Task: estimate the PBEsol result for Cu substituting for Fe (Cu_Fe) in iron diindium tetraselenide in #82 (1 in 5).
Answer: ΔE_sub -0.5 eV

Q: What does r²SCAN give for Co substituting for Fe in Fe2GaSi in P4/mmm (1 in 16) (remark: doubtful)?
A: The ΔE_sub is -0.8 eV.

Q: What does vdW-DF-cx give for vanadium substituting for Ta in TaZn₂Al₅ in #12 (1 in 4) (remark: doubtful: it includes the strain energy of another functional's geometry)?
A: The ΔE_sub is 0.1 eV.

Task: estimate the r²SCAN+D3(BJ) result for As substituting for C in Y2CBr2 in R-3m (1 in 7).
Answer: ΔE_sub -1.7 eV

Task: estimate the PBEsol result for Ge substituting for As in NiAs-type AlAs in P63/mmc (1 in 36).
Answer: ΔE_sub 1.0 eV

Task: estimate the HSE06 result for Sc substituting for Ta (Sc_Ta) in Ba₂LaTaO₆ in #148 (1 in 4) (remark: doubtful: it includes the strain energy of another functional's geometry).
Answer: ΔE_sub 5.7 eV

Q: What does r²SCAN+SOC give for Na substituting for W (Na_W) in tungsten semicarbide in #162 (1 in 18)?
A: The ΔE_sub is 1.5 eV.

Task: estimate the HSE06 result for Li substituting for Cd (Li_Cd) (site 2 of 4) in MgCd₄S₂Se₃ in #8 (1 in 12) (remark: doubtful: it includes the strain energy of another functional's geometry).
Answer: ΔE_sub 0.7 eV